{"compound": "magnesium scandium oxide MgSc2O4", "space_group": "R3m, no. 160", "method": "GGA-PBE", "formation energy [eV per atom]": -3.20}
{"compound": "cadmium neptunium fluoride CdNpF6", "space_group": "Fm-3m, no. 225", "method": "r²SCAN", "formation energy [eV per atom]": -3.38}
{"compound": "zirconium nickel carbide ZrNi4C2", "space_group": "P42/mnm, no. 136", "method": "r²SCAN", "formation energy [eV per atom]": -0.03}
{"compound": "scandium titanium beryllium silicide ScTiBeSi2", "space_group": "Cmcm, no. 63", "method": "r²SCAN", "formation energy [eV per atom]": -0.64}
{"compound": "HfSi2N4", "space_group": "I-4, no. 82", "method": "GGA-PBE", "formation energy [eV per atom]": -1.05}
{"compound": "manganese nickel nitride MnNi3N", "space_group": "Pmmm, no. 47", "method": "r²SCAN+rVV10", "formation energy [eV per atom]": -0.08}
{"compound": "Mg3PN", "space_group": "I4/mcm, no. 140", "method": "r²SCAN+rVV10", "formation energy [eV per atom]": -0.93}
{"compound": "InTe", "space_group": "Fm-3m", "method": "r²SCAN", "formation energy [eV per atom]": -0.39, "lab value": "InTe (I4/mcm): formation enthalpy = -17.2 kcal/mol (298 K)"}